Computed values

DFT-r2SCAN run on hexagonal TiCoGa [#189] finished: density = 7.27 g/cc, signed distance to the hull of all other phases (positive above) = 34 meV per atom, atomization energy per atom = 4.55 eV per atom
rev-vdW-DF2 run on rhombohedral PbBi2PdSe4 [#166] finished: density = 8.28 g/cc, signed distance to the hull of all other phases (positive above) = 92 meV per atom, total density of states (TDOS) at EF = 0.03 per eV per atom
DFT-r2SCAN run on tetragonal Na3LaOBr4 [#129] finished: density = 4.00 g/cc, signed distance to the hull of all other phases (positive above) = 10 meV per atom, atomization energy per atom = 4.00 eV per atom
optB86b-vdW run on tetragonal BiThTe [#129] finished: density = 10.15 g/cc, signed distance to the hull of all other phases (positive above) = -31 meV per atom, total density of states (TDOS) at EF = 0.52 per eV per atom
r²SCAN+rVV10 run on orthorhombic RbZrSF3 [#51] finished: density = 3.99 g/cc, signed distance to the hull of all other phases (positive above) = 64 meV per atom, atomization energy per atom = 5.29 eV per atom
r²SCAN+rVV10 run on tetragonal Cd6As [#123] finished: density = 8.00 g/cc, signed distance to the hull of all other phases (positive above) = 77 meV per atom, atomization energy per atom = 1.55 eV per atom, total density of states (TDOS) at EF = 0.32 per eV per atom
r²SCAN+rVV10 run on tetragonal LuAsO4 (lutetium orthoarsenate) [#88] finished: density = 7.83 g/cc, atomization energy per atom = 5.82 eV per atom
r²SCAN+rVV10 run on orthorhombic MgSO4 (anhydrous magnesium sulfate) [#63] finished: density = 3.07 g/cc, signed distance to the hull of all other phases (positive above) = -92 meV per atom, atomization energy per atom = 4.89 eV per atom; vs lab value: density 2.96 g/cm³ (orthorhombic); MgSO4 (phase not stated): cohesive energy 2708.1 kJ/mol (enthalpy of atomisation at 298 K)